First-principles data

reaction Co(acac)3* → Co(CH3C(O)CHC(CH2)O)(acac)2* + H* on Si-terminated CoSi2(111) precovered with 4.0 I per nm², 1.49 nm² cell, acac: acetylacetonate by harmonic transition-state theory on r²SCAN+rVV10//rev-vdW-DF2 (remark: the same calculation in rev-vdW-DF2 missed its lab check on clean surfaces' barriers; may be too fast, as any rise to the separated fragments isn't counted) → log10 of the forward rate constant in s⁻¹ (200 °C) -3.4, log10 of the forward rate constant in s⁻¹ (300 °C) -0.6, log10 of the forward rate constant in s⁻¹ (400 °C) 1.3, log10 of the reaction probability per collision from the gas (300 °C, if the layer doesn't block it) -10.2
alpha-Al2O3 in R-3c, La on Al's site next to Y on Al's site, charge +1, spin 1/2, about C1 symmetry, nucleus: Al with 6 O at 1.79 to 2.01 Å, 1.97 Å from the atom with the most spin by PBEsol on HSE06 geometries (remark: the isotropic part lacks core polarization) → isotropic ²⁷Al hyperfine coupling a -11.6 MHz, axial ²⁷Al hyperfine coupling b (A∥ = a + 2b) 0.59 MHz
oxygen vacancy with incorporated nitrogen near the interface between amorphous HfO2 and the amorphous In3GaZn2O8 beneath it, 0.5 Å into the amorphous In3GaZn2O8 from interface 2 by r²SCAN (remark: one site in one model; shallow levels aren't counted; the defect moves or rebonds away from this site; includes a wider rearrangement of the stack; a more oxidized form may be more stable) → stable charge with the Fermi level at the VBM of amorphous In3GaZn2O8 5 e
4H-silicon carbide, (Al_Si–V_Si) defect complex, on the hexagonal site of Si and the quasi-cubic site of Si, net spin 1 μB at charge 0 and 2 μB at charge -1, in a metastable form at charge 0 by DD-r²SCAN (remark: the same atoms are lower as another defect; may be a broken-symmetry spin state; the spin is unsure; the pair isn't bound at some charges; such values missed their lab check) → emission width at 0 K (electron capture at charge 0) 0.36 eV, emission width at 0 K (hole capture at charge -1) 0.28 eV
amorphous InGaZnO4, reaction In-O + HBr → In-Br + H-O of one molecule with one In-O bond, at one 2.07 Å bond picked for a low product, with the attacked In bonded to 6 O, and the leaving O to 1 Ga and 2 In at angles of 98° and 159° to the bond by PBE0-D3(BJ) on r²SCAN+rVV10 geometries (remark: the same calculation in r2SCAN+rVV10 missed its lab check on reaction energies; a learned potential made the glass; other bonds change too; the search is unsure in glasses with a metal; the molecule falls apart with no barrier) → reaction energy (from the free gas and the empty glass, negative if favourable) -0.40 eV
BP (space group F-43m) doped with Se to 2.7×10²¹ cm⁻³ (6.25% substitution of P), periodic array of neutral dopants, at the undoped r2SCAN lattice, no spin-orbit coupling by LAK on r²SCAN geometries (remark: not checked against measurements) → Fermi level above the conduction band edge (undoped host with as many electrons in rigid bands) 0.460 eV, density of states at the Fermi level (undoped host with as many electrons in rigid bands) 9.4e+21 per eV per cm³
CHCCCHCCO on Ir(100) by rev-vdW-DF2 → net Bader charge on the adsorbate -0.80 e, work function change on adsorption (one adsorbate per 1.19 nm²) -0.30 eV, highest harmonic wavenumber of the adsorbate 3048 cm-1
beta-silicon nitride in P63/m, Ta_i, net spin 3 μB at charge +2 and 2 μB at charge +1 by DD-r²SCAN (remark: such values missed their lab check) → relaxation energy (charge +2, from the geometry of charge +1) 0.68 eV, Huang Rhys factor (charge +2, from the geometry of charge +1) 9.0, effective phonon energy (charge +2, along the +2/+1 configuration coordinate) 64 meV, relaxation energy (charge +1, from the geometry of charge +2) 0.63 eV, Huang Rhys factor (charge +1, from the geometry of charge +2) 8.5, effective phonon energy (charge +1, along the +2/+1 configuration coordinate) 60 meV
a Mo vacancy near the interface of amorphous SiO2 on monolayer MoS2, 3.1 Å into the monolayer MoS2 from interface 1, at a site bonded to 6 S by HSE06+D3(BJ) (remark: one site in one model; this method missed its lab check) → isotropic Mo-95 hyperfine coupling of the atom with the most spin (charge state +1) 15.4 MHz
the reaction TiCpCl3* → TiCpCl2* + Cl* on Al-terminated Al3Ti(110) precovered with 5.0 C2H5 per nm², 1.4 nm² cell by optB88-vdW//rev-vdW-DF2 (remark: the same calculation in rev-vdW-DF2 missed its lab check on clean surfaces' barriers; the program warned about an electronic state; the layer rearranges into a higher form than its reference, and a lower one may exist) → activation barrier from the adsorbed reactant 0.63 eV, energy of the transition state relative to the gas-phase reactant -0.02 eV
HZO in Pc, (F_O–Si_Hf) defect complex, polar orthorhombic phase, Hf and Zr in alternate (001) planes, charge 0, spin 1/2, on the O site with 2 Hf and 1 Zr at a mean 2.11 Å, about C1 symmetry, nucleus: O with 1 Si at 1.72 Å, 2 Zr at 2.28 to 2.30 Å and 1 Hf at 2.34 Å, 1.72 Å from the atom with the most spin by DD-PBE0 on HSE06 geometries (remark: this charge is never the stable one) → isotropic ¹⁷O hyperfine coupling a -59.2 MHz, axial ¹⁷O hyperfine coupling b (A∥ = a + 2b) -7.92 MHz, quadrupole coupling eQVzz/h of ¹⁷O -2.93 MHz, net spin on the atom (in its Voronoi cell) 0.053 electrons
amorphous In2O3, In atom (bonded to 5 O at 2.06 to 2.26 Å), defect-free, quenched sample 5 by r²SCAN (remark: such values missed their lab check, which had only other elements; a learned potential made the glass) → quadrupole coupling C_Q of ¹¹⁵In 125 MHz, field-gradient asymmetry η 0.62
LaF3(0001), reaction La* + 3 F* + Htfac(g) → La vacancy + LaF2(tfac)(g) + HF(g) (tfac = trifluoroacetylacetonate) at a top La atom (originally bonded to 9 F), 1.33 nm² cell by HSE06-D3(BJ)//r²SCAN+rVV10 (remark: r2SCAN+rVV10 missed its lab check on which materials etch) → overall reaction energy per atom removed 5.38 eV
a-In–Ga–Zn–O with cation ratio In:Ga:Zn = 3:1:2, In atom (bonded to 6 O; 3.47 Å from the defect) at an O vacancy holding two H (charge +2; as one H on metal and a hydroxyl; the missing O was bonded to 4 In; nearest metals In at 2.1 Å, In at 2.3 Å, In at 2.3 Å, In at 2.6 Å and Ga at 3.5 Å) by r²SCAN (remark: not checked against measurements; a learned potential made the glass; without the cell's charged background, about 0.2 eV higher per unit of positive charge; with the core hole its sign may differ) → initial-state In 1s binding-energy shift (relative to its element's mean in the defect-free film) 0.00 eV, initial-state In 1s binding-energy shift (relative to the same atom without the defect) -0.01 eV
aqueous-phase rupture of the Si–O linkage by HF in aluminum silicate modeled as the cluster SiF3-OAl(OH)2(H2O), 3 further explicit waters, etchant at 1 mol/L, associative path by LC-ωPBE-D3(BJ)/SMD//B3LYP-D4 (remark: this method missed its lab check; includes the metal's uptake of water; the metal may hold too few waters; forms with a further bridge, which can be much lower, were left out) → Gibbs energy of the third intermediate relative to the separated reactants (adduct, 25 °C) -23.6 kJ/mol, Gibbs energy of the fourth intermediate relative to the separated reactants (adduct, 25 °C) -30.2 kJ/mol, Gibbs energy of the fifth transition state relative to the separated reactants (Si-O breaks, 25 °C) 13.6 kJ/mol, Gibbs energy of the product complex relative to the separated reactants (25 °C) -11.5 kJ/mol
an extra La atom in amorphous Ru72B28, relaxed from the largest voids, mean over sites by r²SCAN (remark: a learned potential made the glass) → Bader charge of La (at rest) 1.40 e, Bader volume of La (at rest) 17.4 Å³, magnetic moment of La (at rest) 0 μB, distance from La to its nearest atom (at rest) 2.74 Å
HfSiO4 in I41/amd, La on Hf's site next to interstitial H, charge +1, spin 1/2, about C1 symmetry, nucleus: Si with 4 O at 1.60 to 1.65 Å, 1.65 Å from the atom with the most spin by PBEsol on HSE06 geometries (remark: the defect's images may have set the spin's place) → net spin on the atom (in its Voronoi cell) -0.005 electrons
As on In's site near the interface of HfO2 on In-terminated InAs(001), 6.7 Å into the InAs from interface 2, the lower cation-terminated (001) face of InAs against HfO2, at a site bonded to 4 As by HSE (remark: one site in one model; this method missed its lab check) → isotropic As-75 hyperfine coupling of the atom with the most spin (charge state +1) 224.3 MHz
aqueous [Sn(HPO4)(OH)3(H2O)2]⁻ ion, octahedral, singlet, ligand bound by 1 phosphoryl O, protonated at phosphoryl O; ligand, in any protonation state: phosphate by ωB97M-V/SMD//B3LYP-D4 with 12 explicit outer waters → total intrinsic atomic orbital charge on the outer waters -0.18 e
Ge(111), with one H on each top Ge atom, etch step (*Ge)GeH3 + *Ge-H → *Ge + *Ge + GeH4(g) (GeH4 leaving, with a neighbour's H; once the site has reacted with 2 H2), 1.25 nm² cell by transition-state theory on RPBE//r²SCAN+rVV10 (remark: r2SCAN+rVV10 missed its lab check on barriers) → log10 of the rate constant of crossing the barrier in s⁻¹ (25 °C) -0.3, log10 of the rate constant of crossing the barrier in s⁻¹ (250 °C) 5.8, log10 of the rate constant of crossing the barrier in s⁻¹ (600 °C) 9.0
p(2×1)-O/Mo(110) with O at 0.5 ML in 3-fold hollow sites, one impact of a neutral 50 eV Ar atom, incident along the normal, aimed at a point 0.1 Å from the middle of the widest gap between the top atoms, on a line that passes 1.57 Å from Mo 0.1 Å below the top and 1.60 Å from Mo 0.1 Å below the top, slab at 0 K, depths below the host's highest atom, negative above it by r²SCAN molecular dynamics (remark: one trajectory, not a mean) → kinetic energy of the projectile (at 0.8 fs) 50.03 eV, kinetic energy of the projectile (at 5 fs) 49.96 eV, kinetic energy of the projectile (at 9.2 fs) 49.56 eV, kinetic energy of the projectile (at 13.4 fs) 48.03 eV, kinetic energy of the projectile (at 17.8 fs) 43.10 eV, kinetic energy of the projectile (at 22.5 fs) 30.84 eV
amorphous gallium-zinc oxide (5:1 Ga:Zn), O atom (bonded to 3 Ga; 2.75 Å from the defect) at an O vacancy holding two H (charge +2; as one H on metal and a hydroxyl; the missing O was bonded to 3 Ga; nearest metals Ga at 1.8 Å, Ga at 2.0 Å, Ga at 2.2 Å, Ga at 3.1 Å and Zn at 3.6 Å) by HSE06 on r²SCAN geometries (remark: such values missed their lab check; a learned potential made the glass) → quadrupole coupling C_Q of ¹⁷O 5.54 MHz
unsaturated bond on a Ge atom bonded to three O atoms, close to the interface of GeO2 on Ge(001), 3.7 Å into the amorphous GeO2 from interface 2, total charge 0, reaction: Ge• + HF → Ge-F + H by r²SCAN (remark: one path at one site in one model; not checked against measurements) → forward barrier 1.67 eV, reverse barrier 0.38 eV, reaction energy (final less initial state) 1.29 eV
gallium(III) nitride, (B_Ga–Ga_i) defect complex, charge 0, spin 1/2, about Cs symmetry, nucleus: Ga with 3 N at 1.93 to 1.95 Å and 1 B at 2.02 Å, 2.74 Å from the atom with the most spin by PBEsol on HSE06 geometries (remark: the isotropic part lacks core polarization) → isotropic ⁶⁹Ga hyperfine coupling a 857 MHz, axial ⁶⁹Ga hyperfine coupling b (A∥ = a + 2b) 57.0 MHz
intermediate of the gas-phase oxidative addition Rh(MeCp) + PH3 → RhH(MeCp)(PH2), triplet, with both the old and the new bonds by r²SCAN-D4//ωB97X-D3(BJ) (remark: not checked against measurements) → enthalpy at 298 K relative to the separated reactants -161.8 kJ/mol
amorphous In-Zn oxide (In:Zn = 1:5), O atom (bonded to 4 Zn; 3.70 Å from the defect) at an O vacancy (charge 0; the missing O was bonded to 1 In and 3 Zn; nearest metals Zn at 1.5 Å, Zn at 2.0 Å, Zn at 2.4 Å, In at 2.5 Å and Zn at 3.1 Å) by LAK on r²SCAN geometries (remark: such values missed their lab check; a learned potential made the glass) → quadrupole coupling C_Q of ¹⁷O -2.55 MHz
one adsorbed Sn atom on an Ag(100) substrate by r²SCAN+rVV10 → energy change on exchange with a surface atom 0.197 eV
Aurivillius-phase SrBi2Ta2O9 in Cmc21, Ir on Sr's site by HSE (remark: a further charge may be stable) → highest stable charge 3 e, lowest stable charge -1 e
homogeneous gas-phase protolytic reaction between TaH2Cl3 and H2 producing TaH3Cl2 and HCl by transition-state theory with Eckart tunneling on CCSD(T)//ωB97X-D3(BJ) (remark: the same calculation in ωB97M-V missed its lab check on rates; its basis overbinds saddles with such heavy atoms, so the barrier is probably too low) → log10 of the rate constant in cm³ molecule⁻¹ s⁻¹ (100 °C, high-pressure limit) -29.5, log10 of the rate constant in cm³ molecule⁻¹ s⁻¹ (200 °C, high-pressure limit) -25.7, log10 of the rate constant in cm³ molecule⁻¹ s⁻¹ (300 °C, high-pressure limit) -23.1, log10 of the rate constant in cm³ molecule⁻¹ s⁻¹ (400 °C, high-pressure limit) -21.3
gallium(III) arsenide, interstitial vanadium diffusion, path: the lowest for long-range travel, charge +2 by HSE → migration barrier 1.46 eV
dimerized Si0.5Ge0.5(100) (2×1) with one Cl adsorbed on every dimer atom, one impact of a neutral 35 eV Ar atom, incident along the normal, aimed at a point 0.1 Å from the highest Si atom, on a line that passes 0.64 Å from Cl 1.9 Å above the top and 0.10 Å from Si at the top, slab at 0 K, depths below the host's highest atom, negative above it by r²SCAN molecular dynamics (remark: the slab is thin for this impact; one trajectory, not a mean) → depth of the projectile (at 1 fs) -5.56 Å, depth of the projectile (at 6 fs) -4.91 Å, depth of the projectile (at 11 fs) -4.26 Å, depth of the projectile (at 16.2 fs) -3.61 Å, depth of the projectile (at 22.6 fs) -3.00 Å, depth of the projectile (at 24.4 fs) -2.89 Å
bare (100)-oriented copper surface, F atom (bonded to 2 Cu of the surface; F-surface Cu 2.01 Å) of reacted SF6 (split into F3S (with no bond to the surface) and 3 × F (on Cu)), coverage 0.99 per nm² by RPBE ΔSCF on r²SCAN+rVV10 geometries (remark: not checked against measurements; other products may be lower) → core-level F 1s binding-energy shift (relative to F bonded to S in gaseous SF6, after adding the adsorbate-free surface's work function) -7.20 eV